Simulation summary

compound	space group	case	theory	remark	result
Cu₂Pd₃Mg	P3̄m1	-	DFT-PBEsol	-	single-crystal elastic constant C33 285.3 GPa; single-crystal elastic constant C44 47.31 GPa; Poisson's ratio (Hill) 0.340; longitudinal sound speed in the polycrystalline material 4.890 km s⁻¹; speed of sound (shear waves, polycrystal) 2.406 km s⁻¹; Debye temperature from elastic wave velocities 336.7 K
ScSb	P6₃/mmc	external pressure of 0.5 GPa	DFT-r2SCAN	-	ΔV/V -0.708 %
Ti2PdAl8	P4/mmm	-	DFT-PBEsol	-	electron-phonon resistivity at 300 K 32 μΩ cm
CsICl6	R-3m	-	r2SCAN+D3(BJ)-ATM	-	ΔEf -0.9 eV per atom
Cu₅Mg	P6/mmm	-	DFT-PBEsol	-	volume 13 Å³/atom
SnZn₂Zr₃	P4/mmm	-	SOGGA	-	electronic DOS in a window of about ±0.4 eV centered on the Fermi energy 0.760 states/eV per atom
Ni₂Co₂Fe₃Mn	C222	-	DFT-r2SCAN	doubtful: it relaxed to a cell whose proportions differ from the given one's by over 8%	magnetization M 2.2 μB/atom
ordered Sr₀.₅Ca₀.₅SO₄	P3̄m1	-	r2SCAN+rVV10	-	ΔEf -2.4 eV per atom